DFT results

- β-tin Si(110) slab, 11.8 Å thick layer: DFT (PBEsol) average nearest-neighbour interatomic distance 2.442 Å, film thickness (nucleus to nucleus) 10.04 Å, shortest nearest-neighbor distance 2.417 Å
- tetragonal As2BaMnNb(100) slab [I-4m2, tetragonal], 4.0 Å thick layer: DFT (PBEsol) average nearest-neighbour interatomic distance 2.603 Å, film thickness (nucleus to nucleus) 3.309 Å, shortest nearest-neighbor distance 2.408 Å
- BaMn2P2, (101)-oriented film, approx. thickness 7 Å, As instead of the outermost P: DFT (PBEsol) average nearest-neighbour interatomic distance 2.453 Å, thickness excluding van der Waals radii 6.399 Å, substituent–host nearest-neighbor distance in the film 2.318 Å
- thenardite (Na2O4S), (010)-oriented surface, 4.8 Å thick layer: DFT-LDA average nearest-neighbour interatomic distance 1.711 Å, film thickness (nucleus to nucleus) 4.055 Å, shortest nearest-neighbor distance 1.473 Å
- monoclinic O3ScY(100) slab [C2/m, monoclinic], 11.6 Å thick layer: DFT (PBEsol) average nearest-neighbour interatomic distance 2.113 Å, film thickness (nucleus to nucleus) 10.10 Å, shortest nearest-neighbor distance 1.981 Å
- HfZr2N3 [C2/m], (010) surface, 9.6 Å film: DFT (PBEsol) average nearest-neighbour interatomic distance 2.184 Å, film thickness (nucleus to nucleus) 7.870 Å, shortest nearest-neighbor distance 2.116 Å
- orthorhombic ordered W0.75Mo0.25(010) slab [Immm, orthorhombic], 9.0 Å thick layer: DFT (PBE) average nearest-neighbour interatomic distance 2.689 Å, film thickness (nucleus to nucleus) 6.618 Å, shortest nearest-neighbor distance 2.681 Å
- monoclinic HfO2(001) slab, 5.2 Å thick layer: DFT (PBEsol) average nearest-neighbour interatomic distance 1.978 Å, film thickness (nucleus to nucleus) 4.450 Å, shortest nearest-neighbor distance 1.967 Å